Calculated properties

Task: estimate the r2SCAN+D3(BJ) result for a substitutional Ge impurity at the Bi site (site 1 of 3) in InBi<sub>3</sub>Se<sub>6</sub> (Cm, No. 8) (substitution level 1/9).
Answer: substitution energy 0.93 eV

Task: estimate the optB88-vdW result for a substitutional Ge impurity at the Sn site in SnZnCu<sub>2</sub>S<sub>4</sub> (P-42c, No. 112) (substitution level 1/4) (remark: doubtful: it includes the strain energy of another functional's geometry).
Answer: substitution energy 0.16 eV

Task: estimate the PBEsol result for a substitutional Ce impurity at the Zr site in rock salt ZrN (substitution level 1/16).
Answer: substitution energy 0.99 eV

Task: estimate the PBEsol result for a substitutional Fe impurity at the Cu site in WCuO<sub>3</sub>F<sub>2</sub> (P2<sub>1</sub>/m, No. 11) (substitution level 1/4).
Answer: substitution energy -1.65 eV